[GGA-PBEsol] Zn/Ti co-substituted wurtzite GaN with cation-site fractions of 25% Zn and 25% Ti, cell and ions relaxed to zero stress, one Ga24Zn12Ti12N48 SQS cell, single ferroelectric domain (remark: not checked against measurements): e33 = 1.04 C/m2, e31 = -0.40 C/m2, e15 = -0.20 C/m2, e31,f = -0.84 C/m2
[r2SCAN+rVV10] Ca/Hf co-substituted wurtzite AlN with cation-site fractions of 16.7% Ca and 16.7% Hf, (0001) film, 0% biaxial strain, one Al32Ca8Hf8N48 SQS, single-domain (remark: not checked against measurements): e33 = 1.74 C/m2, e31 = -0.73 C/m2, e15 = -0.32 C/m2, e31,f = -1.63 C/m2
[LDA] Pca2₁ Hf0.5Zr0.5O2 with Sc on 6.25% and W on 3.12% of the cation sites, at zero stress, single quasirandom Zr15Hf14Sc2WO64 supercell without domain walls, tensor axes: 1 long axis, 3 along P (P = 0 in fluorite) (remark: not checked against measurements): e33 = -1.64 C/m2, e31 = -1.45 C/m2, e32 = -1.56 C/m2, e15 = -0.22 C/m2, e24 = 0.73 C/m2
[LDA] wurtzite Al0.75Sc0.25N doped with Be on 18.8% of cation sites and charge-compensated by vacancies on 6.25% of the N sites, cell and ions relaxed to zero stress, one Al27Sc12Be9N45 SQS cell, single ferroelectric domain (remark: not checked against measurements): e33 = 2.81 C/m2, e31 = -0.66 C/m2, e15 = -0.11 C/m2, e31,f = -2.81 C/m2
[r2SCAN+rVV10] wurtzite Zn0.67Mg0.33O with Al on 8.33% of the cation sites and compensating vacancies on 4.17% of the cation sites, stress-free, one quasi-random Zn26Mg16Al4O48 cell, single domain (remark: not checked against measurements): e33 = 1.77 C/m2, e31 = -0.63 C/m2, e15 = -0.45 C/m2, e31,f = -1.84 C/m2
[GGA-PBEsol] HfO2:Mg (Pca2₁, 6.25% cation-site substitution, 3.12% of O sites vacant for charge balance), biaxially strained (0%) (001) film, one Hf30Mg2O62 special quasi-random supercell, monodomain state, direction 1 the long axis and direction 3 the polar axis, with P measured from fluorite (remark: not checked against measurements): e33 = -0.80 C/m2, e31 = -0.82 C/m2, e32 = -1.04 C/m2, e15 = -0.01 C/m2, e24 = 0.67 C/m2
[GGA-PBEsol] wurtzite GaN with B on 4.17% of the cation sites, (0001) film at +3% biaxial strain, one quasi-random Ga46B2N48 cell, single domain (remark: not checked against measurements): e33 = 1.09 C/m2, e31 = -0.13 C/m2, e15 = -0.10 C/m2, e31,f = -0.40 C/m2
[GGA-PBEsol] Pca2₁ Hf0.5Zr0.5O2 with Al on 12.5% and Ta on 12.5% of the cation sites, at zero stress, single quasirandom Hf12Zr12Al4Ta4O64 supercell without domain walls, tensor axes: 1 long axis, 3 along P (P = 0 in fluorite) (remark: not checked against measurements; functionals disagree widely): e33 = -2.22 C/m2
[GGA-PBEsol] wurtzite GaN with In on 33.3% of the cation sites, (0001) film at -2% biaxial strain, one quasi-random Ga32In16N48 cell, single domain (remark: not checked against measurements): e33 = 0.67 C/m2, e31 = -0.68 C/m2, e15 = -0.45 C/m2, e31,f = -0.88 C/m2
[r²SCAN] La-doped wurtzite GaN with La on 16.7% of cation sites, (0001) film, +1% biaxial strain, one Ga40La8N48 SQS, single-domain (remark: not checked against measurements): e33 = 0.98 C/m2, e31 = -0.41 C/m2, e15 = -0.37 C/m2, e31,f = -0.75 C/m2
[HSE] wurtzite AlN with Mg on 25% of the cation sites and W on 8.33% of the cation sites, stress-free, one quasi-random Al32Mg12W4N48 cell, single domain (remark: not checked against measurements): e33 = 1.75 C/m2, e31 = -0.51 C/m2, e15 = -0.26 C/m2, e31,f = -1.24 C/m2
[r2SCAN+rVV10] Sc-doped wurtzite AlN with Sc on 25% of cation sites, (0001) film, 0% biaxial strain, one Al36Sc12N48 SQS, single-domain (remark: not checked against measurements): e33 = 2.25 C/m2, e31 = -0.72 C/m2, e15 = -0.26 C/m2, e31,f = -1.90 C/m2
[r²SCAN] Zn/Si co-substituted wurtzite Al0.67Sc0.33N with cation-site fractions of 4.17% Zn and 4.17% Si, cell and ions relaxed to zero stress, one Al28Sc16Si2Zn2N48 SQS cell, single ferroelectric domain (remark: not checked against measurements): e33 = 2.37 C/m2, e31 = -0.68 C/m2, e15 = -0.25 C/m2, e31,f = -2.12 C/m2
[r²SCAN] La–Gd co-doped polar o-phase Hf0.5Zr0.5O2 (Pca2_1) with La on 3.12% and Gd on 3.12% of cation sites, compensated by vacancies on 1.56% of O sites, at zero stress, single quasirandom Hf15Zr15LaGdO63 supercell without domain walls, tensor axes: 1 long axis, 3 along P (P = 0 in fluorite) (remark: not checked against measurements): e33 = -1.43 C/m2, e31 = -1.68 C/m2, e32 = -1.74 C/m2, e15 = -0.27 C/m2, e24 = 0.63 C/m2
[HSE] wurtzite Al0.75Sc0.25N with Ga on 16.7% of the cation sites, stress-free, one quasi-random Al28Sc12Ga8N48 cell, single domain (remark: not checked against measurements): e33 = 2.02 C/m2, e31 = -0.66 C/m2, e15 = -0.27 C/m2, e31,f = -1.65 C/m2
[r2SCAN+rVV10] polar orthorhombic (Pca21) ZrO2 with Si on 6.25% of the cation sites and uncompensated vacancies on 1.56% of the O sites, stress-free, one quasi-random Zr30Si2O63 cell, single domain, axis 1 the long one and 3 along the polarization as counted from fluorite (remark: not checked against measurements): e33 = -1.59 C/m2, e31 = -1.35 C/m2, e32 = -1.35 C/m2, e15 = -0.18 C/m2, e24 = 0.79 C/m2
[GGA-PBEsol] La–Ce co-doped polar o-phase Hf0.5Zr0.5O2 (Pca2_1) with La on 12.5% and Ce on 6.25% of cation sites, compensated by vacancies on 3.12% of O sites, at zero stress, single quasirandom Hf13Zr13La4Ce2O62 supercell without domain walls, tensor axes: 1 long axis, 3 along P (P = 0 in fluorite) (remark: not checked against measurements; the polar phase is strongly distorted): e33 = -0.65 C/m2, e31 = -0.48 C/m2, e32 = -0.74 C/m2, e15 = 0.15 C/m2, e24 = 0.48 C/m2
[LDA] polar orthorhombic (Pca21) HfO2 with Mg on 3.12% of the cation sites and compensating vacancies on 1.56% of the O sites, (111) film at -1% biaxial strain, one quasi-random Hf31MgO63 cell, single domain, axis 1 the long one and 3 along the polarization as counted from fluorite (remark: not checked against measurements): e33 = -1.51 C/m2, e31 = -1.01 C/m2, e32 = -1.34 C/m2, e15 = -0.13 C/m2, e24 = 0.69 C/m2
[HSE] wurtzite Al0.83Sc0.17N with Lu on 12.5% of the cation sites, stress-free, one quasi-random Al34Sc8Lu6N48 cell, single domain (remark: not checked against measurements): e33 = 2.31 C/m2, e31 = -0.73 C/m2, e15 = -0.26 C/m2, e31,f = -2.05 C/m2
[HSE] wurtzite AlN doped with Mg on 6.25% of cation sites and charge-compensated by vacancies on 2.08% of the N sites, cell and ions relaxed to zero stress, one Al45Mg3N47 SQS cell, single ferroelectric domain (remark: not checked against measurements): e33 = 1.62 C/m2, e31 = -0.57 C/m2, e15 = -0.34 C/m2, e31,f = -1.09 C/m2
[r²SCAN] polar orthorhombic (Pca21) ZrO2 with Sr on 6.25% of the cation sites and compensating vacancies on 3.12% of the O sites, (001) film at +2% biaxial strain, one quasi-random Zr30Sr2O62 cell, single domain, axis 1 the long one and 3 along the polarization as counted from fluorite (remark: not checked against measurements): e33 = -2.00 C/m2, e31 = -2.94 C/m2, e32 = -2.54 C/m2, e15 = -0.89 C/m2, e24 = 0.28 C/m2
[r2SCAN+rVV10] wurtzite AlN in which Ca replaces 8.33% of the cations and O replaces 8.33% of the anions, cell and ions relaxed to zero stress, one Al44Ca4N44O4 SQS cell, single ferroelectric domain (remark: not checked against measurements): e33 = 1.66 C/m2, e31 = -0.65 C/m2, e15 = -0.34 C/m2, e31,f = -1.22 C/m2
[HSE] wurtzite Al0.67Sc0.33N doped with Zn on 6.25% of cation sites and charge-compensated by vacancies on 2.08% of the N sites, cell and ions relaxed to zero stress, one Al29Sc16Zn3N47 SQS cell, single ferroelectric domain (remark: not checked against measurements): e33 = 2.52 C/m2, e31 = -0.66 C/m2, e15 = -0.25 C/m2, e31,f = -2.26 C/m2
[GGA-PBEsol] Sr/Ge co-substituted wurtzite AlN with cation-site fractions of 12.5% Sr and 12.5% Ge, cell and ions relaxed to zero stress, one Al36Sr6Ge6N48 SQS cell, single ferroelectric domain (remark: not checked against measurements): e33 = 1.23 C/m2, e31 = -0.46 C/m2, e15 = -0.40 C/m2, e31,f = -0.87 C/m2